formula  space group  system  theory  remark  result
clean Si(111)-2×2 with adatoms  -  band of the antisymmetric P-H stretch of PH2 bonded to Si (one mode per cell) at the reacting site after the step PH3(g) → PH2* + H* (at an adatom and the nearest rest atom (bare Si and bare Si)), 1.5 nm² cell  PBEsol  not checked against measurements; the product may have lower forms  out-of-plane IR intensity per cell 0.0 km/mol
bare Mo(110)  -  reaction [C5H7O2]* + Mo(NMe2)4 → NMe2* + [C5H7O2]Mo(NMe2)3* (Mo(NMe2)4 = tetrakis(dimethylamido)molybdenum) at a full inhibitor layer of acetylacetone (enol) (bound by Hacac → C5H7O2* + ½ H2; 3.3 per nm²), 1.54 nm² cell  optB88-vdW//r2SCAN+rVV10  not checked against measurements; from a constrained structure, not a true saddle  ETS − E(separated reactants) 3.84 eV; activation energy Ea referenced to the adsorbed state 4.74 eV
gas-phase ligand-exchange reaction Ga(C₂H₅)₃ + Al(CH₃)₃ → Ga(C₂H₅)₂(CH₃) + Al(C₂H₅)(CH₃)₂  -  -  r2SCAN-D4//ωB97X-D3(BJ)  not checked against measurements  ΔHr(T = 298 K) 3.3 kJ mol⁻¹
a-InGaZnO₄ at a low density of 5.53 g/cm³  -  O atom (neighbours Ga at 1.86 Å (which has 3 O), Zn at 2.04 Å (5 O), Zn at 2.05 Å (4 O), Zn at 2.06 Å (5 O); 2.8 Å from the defect) at an O vacancy (charge +1; the missing O was bonded to 2 In and 1 Ga; nearest metals Ga at 1.8 Å, In at 2.4 Å, In at 3.0 Å, Zn at 3.1 Å and In at 3.4 Å)  LAK on r2SCAN geometries  not checked against measurements; a learned potential made the glass; it may ionize in a larger cell; this form is never the stable one in HSE06  oxygen-17 isotropic hyperfine coupling (HFC) -84.0 MHz; smallest-magnitude ¹⁷O A-tensor principal component -71.0 MHz; principal ¹⁷O HFCC (middle in magnitude) -71.0 MHz; principal ¹⁷O hyperfine coupling constant of largest magnitude -109 MHz
the gas-phase reaction CH2NCCH → CHCNCH + H  -  -  ωB97M(2)//PBE0-D3(BJ)  -  ΔHr(T = 298 K) 417.7 kJ mol⁻¹
adsorbate-free W(110)  -  O atom (bonded to C; one of 3 alike) of intact adsorbed Mo(CO)6, adsorption density 0.88 nm⁻²  r2SCAN+rVV10  at best metastable, as a reacted form is lower  O–C bond length 1.14 angstrom; z coordinate relative to the highest non-hydrogen atom of the slab without adsorbate 4.4 angstrom
amorphous TiO2 with 4.1 OH per nm²  -  H2 adsorbed on a full inhibitor layer of aniline (bound by aniline + OH* → C6H6N* + H2O; 2.7 per nm²), 1.46 nm² cell, gas at 10 Pa  transition-state theory on HSE06-D3(BJ)//r2SCAN+rVV10  r2SCAN+rVV10 missed its lab check on layers' densities and losses; one patch of a glass that a learned potential made  log10 of the equilibrium fractional coverage by the intact molecule at 250 °C, ignoring reactions -7.3
gas-phase reaction Ta(OEt)5 + H2 → TaH(OEt)4 + EtOH  -  -  transition-state theory on ωB97M(2)//PBE0-D3(BJ)  not checked against measurements; the saddle lies below the separated products  common logarithm of the pseudo-unimolecular rate constant in s⁻¹ at 200 °C with the co-reactant at 100 Pa -9.2; common logarithm of the pseudo-unimolecular rate constant in s⁻¹ at 300 °C with the co-reactant at 100 Pa -7.0; common logarithm of the pseudo-unimolecular rate constant in s⁻¹ at 400 °C with the co-reactant at 100 Pa -5.4
zincblende zinc monoselenide  -  interstitial tungsten (Wᵢ)  r2SCAN with HSE06 band edges  a lower state may be missing; such peaks were too low in GaN  emission peak energy for radiative hole capture in charge state +1 1.14 eV
the gas-phase reaction ScCl2(OSiMe3) → ScCl2 + OSiMe3  -  -  ωB97M-V//PBE0-D3(BJ)  not checked against measurements; unsure, as CCSD(T) disagrees  BDE at 298 K 550.0 kJ mol⁻¹; Gibbs free energy of reaction at 298 K and 1 bar 500 kJ mol⁻¹; Gibbs free energy of reaction at 500 K and 1 bar 464 kJ mol⁻¹; Gibbs free energy of reaction at 700 K and 1 bar 427 kJ mol⁻¹
gaseous Ti(OiPr)  -  name: isopropoxotitanium  ωB97M-V//ωB97X-D3(BJ)  -  Ti 4s character of the excess-electron orbital in the relaxed anion 78 %; fraction of the relaxed anion's excess-electron orbital outside the occupied free-atom shells 17 %; r_rms of the extra electron's orbital in the relaxed anion 2.7 angstrom
3C-SiC  F-43m  Pt on C's site, charge +1, 1 unpaired electron  r2SCAN  -  smallest eigenvalue of the on-site force-constant matrix of Pt 21.6 eV/Å²; Pt self-force constant in the principal direction of intermediate stiffness 21.6 eV/Å²; on-site force constant of Pt along the stiffest direction 25.4 eV/Å²